Calculated properties

Al2La intermetallic (space group Fd-3m), atomic site-swapping disorder, S_LRO = 0.76, versus 1 for the ordered crystal and 0 for random site occupancy by DFT (PBEsol) (remark: from only two cells; the lattice partly rebuilt itself on relaxing) -> typical La–La NN distance 3.42 Å, typical separation of La from its nearest Al neighbour 3.17 Å, typical Al–Al NN distance 2.75 Å